Q: What does the study of a defect in HSE06 (with r2SCAN+rVV10's lattice and size correction) give for a F substitutional on S in YMgInS4 (space group P4122)?
A: The HSE06 fluorine donor ionization energy is 0.69 eV, the defect acceptor charge transition level (CTL) relative to EV from the HSE06 hybrid functional is 2.71 eV and the HSE06 energy separation between the deepest defect level and the nearest band edge is 0.69 eV.

Task: estimate the a hydrogen-like model (on r2SCAN's band mass) result for F on O's site in Cd2HfO4 (space group P4122) (remark: a hydrogen-like estimate).
Answer: HSE06 fluorine donor ionization energy 0.02 eV and HSE06 energy separation between the deepest defect level and the nearest band edge 0.02 eV

Task: estimate the the study of a defect in HSE06 (with r2SCAN's lattice and size correction) result for a F substitutional on O in C-type scandium(III) oxide.
Answer: HSE06 fluorine donor ionization energy 0.36 eV, defect acceptor charge transition level (CTL) relative to EV from the HSE06 hybrid functional 5.54 eV and HSE06 energy separation between the deepest defect level and the nearest band edge 0.36 eV

Task: estimate the the study of a defect in HSE06 (with r2SCAN's lattice and size correction) result for a F substitutional on O in LuYO3 (space group R-3).
Answer: HSE06 fluorine donor ionization energy 0.48 eV, defect acceptor charge transition level (CTL) relative to EV from the HSE06 hybrid functional 5.55 eV and HSE06 energy separation between the deepest defect level and the nearest band edge 0.48 eV